{"formula": "reaction Hf(CpH)(NH2)Cl2* → Hf(CpH)(NH2)Cl* + Cl* on Hf/N-terminated HfN(100)", "xc": "RPBE//rev-vdW-DF2", "remark": "this method puts whole depositions too far uphill", "reaction energy (each species adsorbed separately) [eV]": -0.19}
{"formula": "cleavage of a bond to I in SiIN(C(CH3)(NCH3))(CH3)* forming SiN(C(CH3)(NCH3))(CH3)* and I* on CoSi2(110) terminated by a mixed Co/Si layer", "xc": "RPBE//rev-vdW-DF2", "remark": "not checked against measurements", "reaction energy (each species adsorbed separately) [eV]": -1.09}
{"formula": "β-Si3N4(0001) with 6.0 NH2 and 6.0 NH per nm²", "case": "reaction N-H* + N-Ta(NH2)4* → (N)2Ta(NH2)3* + NH3 (condensation; following N-H* + TaCl5 → N-TaCl4* + HCl and then N-TaCl4* + NH3 → N-TaCl3(NH2)* + HCl and then N-TaCl3(NH2)* + NH3 → N-TaCl2(NH2)2* + HCl and then N-TaCl2(NH2)2* + NH3 → N-TaCl(NH2)3* + HCl and then N-TaCl(NH2)3* + NH3 → N-Ta(NH2)4* + HCl; the grafted Ta is bonded to one NH of the surface), 1.50 nm² cell", "xc": "HSE06-D3(BJ)//r2SCAN+rVV10", "remark": "not checked against measurements; may be largely strain", "reaction energy (to the separated products) [eV]": 0.76, "reaction energy (to the adsorbed products, before desorption) [eV]": 0.60, "desorption energy of the gaseous product [eV]": 0.17}
{"formula": "reaction CH3CCH2* → CH3C* + CH2* on Al/Cu-terminated θ-CuAl2(101)", "xc": "rev-vdW-DF2", "remark": "not checked against measurements", "reaction energy (each species adsorbed separately) [eV]": 0.98}